Computed values

Na2HF (R-3m, no. 166) by DFT-r2SCAN -> electron density of states mass 0.57 m_e, effective density of conduction states at 300 K 1.1e+19 per cm³, hole mass 2.0 m_e, hole density of states mass 7.7 m_e, effective density of valence states at 300 K 5.4e+20 per cm³
TlAgCoCl4 (I-4, no. 82) by r2SCAN+U+rVV10 -> electron density of states mass 15 m_e, effective density of conduction states at 300 K 1.4e+21 per cm³, distance to the next conduction band of its spin 0.00 eV, distance to the conduction bottom of the other spin 1.36 eV, hole mass 3.3 m_e, hole density of states mass 2.1 m_e